Simulation summary

clean monoclinic ZrO₂(1̄11) surface, surface Zr atom (bonded to 6 O, and to C of the adsorbate; 0.8 Å below the adsorbate-free surface's top heavy atom) beside intact adsorbed AlEt3, adsorption density 0.75 nm⁻²
functional: PBEsol ΔSCF on r2SCAN+rVV10 geometries
remark: its lab check passed, but had no case like this; less sure for a transition metal in a compound
Zr 3d5/2 core-level shift with respect to the substrate line: -0.03 eV